DFT results

| crystal | symmetry | case | functional | remark | result |
|---|---|---|---|---|---|
| clean GaAs (111)B substrate with the (2×2) surface structure | - | reaction Ga(CH3)3(g) → Ga(CH3)2* + CH3* (dissociative adsorption) at two atoms of one trimer (bare As and bare As), 1.66 nm² cell | rev-vdW-DF2//r2SCAN+rVV10 | not checked against measurements | adsorption energy prior to reaction, negative for binding -0.47 eV; reaction energy relative to the separated reactants, product at the best site found -0.71 eV |
| amorphous In-Ga-Zn oxide (In:Ga:Zn = 1:1:4) | - | In atom (bonded to 6 O; 2.57 Å from the defect) at interstitial H (charge -1; as a hydroxyl; nearest metals In at 2.4 Å, Zn at 2.5 Å, In at 2.6 Å, Zn at 2.6 Å and Ga at 3.5 Å) | LAK on r2SCAN geometries | such values missed their lab check, which had only other elements; a learned potential made the glass; it may ionize in a larger cell; metals trap two of the electrons, and in HSE06 such forms are almost never as stable as charge +1 | nuclear quadrupole interaction constant C_Q(¹¹⁵In) 252 MHz |
| the intermediate in the aqueous cleavage of the Si-F bond of Si(SiH3)3-F (a cluster model of silicon after a halogen's etch) by OH⁻ | - | 6 further explicit waters, etchant at 1 mol/L, associative path; at this point: adduct | B3LYP-D4/C-PCM | - | length of the Si–F bond to the leaving group 1.888 angstrom; interatomic distance between Si and O in the new bond 1.818 angstrom; angle between the newly bound group and the leaving group at the reaction center 178 ° |
| amorphous Si3N4 terminated with 4.3 F atoms and 4.3 NH groups per nm² | - | etch step (*N)3SiF + F2(g) → (*N)2SiF2 + *NF (F2 breaking the Si-N back bond), at the Si that starts bonded to F at 1.58, N at 1.73, N at 1.77 and N at 1.80 Å, whose 1.80 Å bond breaks, 1.16 nm² cell | r2SCAN+rVV10 | not checked against measurements; its edge-sharing tetrahedra may be unusually reactive; one patch of a glass that a learned potential made; one site of one small amorphous model; the surface is metastable, as it has a lower form | product energy relative to the separated reactants -4.16 eV |
| initially bare Al(110), after adsorbing 4.4 I per nm² | - | reaction HI(g) → I(surface) + 1/2 H2(g), 0.90 nm² cell | r2SCAN+rVV10 | this method missed its lab check | avg. reaction energy, zero to current coverage -1.70 eV |
| adsorbed HBr on alpha-quartz SiO2(0001), 9.7 geminal SiOH/nm² | - | coverage 0.70 per nm², intact | HSE06-D3//r2SCAN+rVV10 | the same calculation in r2SCAN+rVV10 missed its lab check | adsorption energy E_ads (negative = exothermic) -0.27 eV |
| RhAl | Pm-3m, cubic | V_Rh at the (110) APB, with a shift of 1/2[1-11], after sliding sideways from the ideal structure | RPBE on r2SCAN geometries | not checked against measurements; the reference site may not be converged | segregation energy at the site closest to the fault plane (negative = bound) 0.106 eV |
| PdSn3 | Cmce | r2SCAN structure, axes b < c < a | r2SCAN meta-GGA | - | ⟨v_F⟩ 7.46 ×10⁵ m/s |
| elementary step CoH* → Co* + H* on the (110) surface of CoAl with mixed Al/Co termination | - | - | RPBE//rev-vdW-DF2 | may include the slab's own magnetism | reaction barrier measured from the adsorbed reactant 0.01 eV |
| the aqueous cleavage of the Si-N bond of Si(NH2)(OH)2-NH2 (a cluster model of silicon nitride) by F⁻ | - | 3 further explicit waters, etchant at 1 mol/L, associative path | PBE0-D3(BJ)/SMD//B3LYP-D4 | this method missed its lab check; ωB97M-V's Si-N barriers are far below those from measured etch rates | activation free energy at 25 °C (largest rise from the reactants or any earlier minimum) 58.7 kJ mol⁻¹; common logarithm of the transition-state theory (TST) rate per bond per second in 1 molar etchant at 25 °C 2.5 |
| ZnInGaO4 | R3m, rhombohedral | Nb_In defect, with the pure elements as reservoirs | HSE06 hybrid DFT | a hybrid suits this metal reservoir poorly; not checked against measurements | defect formation energy at mid-gap -4.39 eV; most stable charge state with the Fermi level at midgap 2 e; ΔE_f(q = +2) with the Fermi energy at the VBM -7.43 eV; ΔE_f(q = +1) with the Fermi energy at the VBM -4.61 eV |
| β-Ga2O3 | - | C_O-C_O pair, in its lowest form at each charge | DD-r2SCAN | the supercell may bias an open shell's anisotropy; not checked against measurements | algebraically smallest eigenvalue of P_ij, the elastic dipole tensor, in the +1 charge state with E_F at the valence-band edge (positive if the crystal expands) 0.3 eV; elastic dipole tensor, middle principal component, q = +1, E_F at VBM, positive if the defect expands the lattice 12.2 eV; maximum eigenvalue of the elastic dipole tensor P_ij for q = +1 and E_F = E_VBM (positive = expansive) 15.8 eV |
| clean Pt(111) | - | reaction AcOH → C2H3O2* + H* (by C-H scission; AcOH = acetic acid), 1.07 nm² cell | optB88-vdW//r2SCAN+rVV10 | r2SCAN+rVV10 missed its lab check on barriers; its electronic state is in doubt | transition-state energy relative to the adsorbed state 1.15 eV; apparent barrier (transition state vs. separated reactants) 0.46 eV |
| HBr adsorption on GaN(0001) covered by OH on 0.75 and H2O on 0.25 of the top Ga atoms | - | coverage 0.95 per nm², intact | HSE06-D3//r2SCAN+rVV10 | not checked against measurements; the slab has an unscreened polarization field; the surface is metastable, as it has a lower form; at best metastable, as a reacted form is lower in r2SCAN+rVV10 | adsorption energy E_ads (negative = exothermic) -0.25 eV |
| Al substituting for Ni at the coincidence interface of NiAl(110) with two sheets of graphene | - | one antisite atom per 1.04 nm², matched at 9:20 surface cells, rotated by 30°, graphene strained by 0.8% and -1.2% | rev-vdW-DF2 | not checked against measurements; an idealized interface, with no sites tried inside the graphene | segregation energy at the most stable site, relative to a substitutional site in bulk NiAl (negative = favorable segregation) -1.25 eV |
| otherwise H-passivated Ge(110) surface | - | reaction AsH2C(CH3)3(g) → AsHC(CH3)3* + H* (dissociative adsorption) at two bonded surface atoms (bare Ge and bare Ge), 1.36 nm² cell | r2SCAN+rVV10 | this method missed its lab check on barriers | forward reaction barrier from the adsorbed state 0.71 eV; apparent activation energy (TS relative to the separated reactants) -0.38 eV; energy barrier of the reverse step 1.26 eV |
| gaseous HfCl2 | - | name: hafnium dichloride | ωB97M-V//ωB97X-D3(BJ) | not checked against measurements; spin-contaminated | anion vertical electron detachment energy (VEDE) 1.38 eV |
| W | Im-3m, cubic | under a constant hydrostatic pressure of 8 GPa, in tension along [111], other stresses relaxed, stress and strain counted from the hydrostatic state | DFT (PBEsol) | - | σ_true at 1% tensile strain 4.01 GPa; σ_true at 2.5% tensile strain 9.35 GPa; σ_true at 5% tensile strain 17.2 GPa; σ_true at 7.5% tensile strain 23.6 GPa; σ_true at 10% tensile strain 28.3 GPa; σ_true at 12.5% tensile strain 32.5 GPa |
| Br* on Si(100)-(2×1) (1 OH + 1 H per dimer, all OH on the same side of the row) | - | coverage 0.85 per nm² | r2SCAN+rVV10 | a self-trapped state could be lower; the gap nearly closes, so it's sensitive to the cell and method | total Bader charge summed over the adsorbate atoms, net of nuclear charge -0.65 e; vacuum level shift upon adsorption 1.05 eV; absolute net spin population of the adsorbate from Hirshfeld analysis 0.04 μ_B |
| single copper adatom on a suspended pristine graphene membrane | - | - | r2SCAN+rVV10 | not checked against measurements | penetration barrier through the sheet from the landing site 8.56 eV |
| amorphous GaZnO_x (Ga/Zn = 1/5) | - | Zn atom (with a share of the trapped electrons; neighbours O at 2.05, 2.07 and 2.21 Å; nearest metal Zn at 2.50 Å; 2.33 Å from the defect) at interstitial H (charge -1; as a hydroxyl; nearest metals Zn at 2.3 Å, Zn at 2.4 Å, Ga at 2.5 Å, Zn at 2.5 Å and Zn at 2.6 Å) | r2SCAN ΔSCF | not checked against measurements; a learned potential made the glass; it may ionize in a larger cell; metals trap two of the electrons, and in HSE06 such forms are almost never as stable as charge +1; includes a lasting rearrangement of the glass; without the cell's charged background, about 0.2 eV higher per unit of positive charge | Zn 2p XPS binding energy shift vs. the mean over Zn atoms in the defect-free film -0.07 eV |
| Si0.5Ge0.5(100)(2×1) at 1 ML H coverage (one H on each dimer atom) | - | reaction Ge-H* + Si2H6 → Ge-SiH2(SiH3)* + H2, 1.22 nm² cell, gas at 10 Pa | transition-state theory on optB88-vdW//r2SCAN+rVV10 | r2SCAN+rVV10 missed its lab check on sticking probabilities; one random arrangement of the alloy | log10 k_fwd (k_fwd in s⁻¹, adsorbed reactant) at 250 °C -5.3 |
| single Pt atom on freestanding InSe monolayer with one Se vacancy in the top Se layer | - | where it lands from above | r2SCAN+rVV10 | - | Pt Bader charge -0.71 e; μ_Pt (Hirshfeld) 0.00 μ_B; total magnetic moment 0 μ_B; shortest Pt-In distance 2.59 angstrom |
| polar orthorhombic (Pca21) HfO2 with Ti on 6.25% of the cation sites | - | (001) film at -3% biaxial strain, one quasi-random Hf30Ti2O64 cell, uniform polarization reversal with oxygen crossing the cation planes, through Pbcm | r2SCAN+rVV10 | - | volume per cation at the transition state 31.48 Å^3; calculated E_gap (at the transition state) 3.50 eV |